First-principles data

P6̄m2 NbN(101̄0) grown on R3̄m CaCN₂(011̄2)
functional: r2SCAN+rVV10
d_min (film–substrate): 2.07 Å
interface dipole: 1.44 eV

C2/m Ni₃Sn₄(100) grown on P4/nmm WO₃(001)
functional: r2SCAN+rVV10
d_min (film–substrate): 1.95 Å
interface dipole: -1.98 eV